Computed values

formula & case & theory & remark & quadrupole coupling C_Q of ¹¹⁵In [MHz] & field-gradient asymmetry η \\
\hline
amorphous ternary oxide containing indium and zinc in a mole ratio of 2 to 1 & In atom (bonded to 5 O at 2.06 to 2.24 Å), defect-free, quenched sample 4 & DFT-r2SCAN & such values missed their lab check, which had only other elements; a learned potential made the glass & 346 & 0.30 \\